| Compound | Symmetry | Theory | B0 [GPa] |
|---|---|---|---|
| tetragonal HfRhIrAl | I-4m2 | DFT-r2SCAN | 221 |
| tetragonal SrMg4Au2 | P4_2/mnm | DFT-r2SCAN | 54 |